band alignment (HSE06, as a correction to r2SCAN) predicts that the (011) facet of GdBO3 (Pnma) (against: SiC) (remark: about 1.0 eV more on a face of like energy; the crystal distorts in a learned potential) has a HSE06 hole injection barrier from cubic SiC of 0.17 eV and a minimum band offset relative to cubic SiC at the most stable surface (HSE06) of 0.17 eV.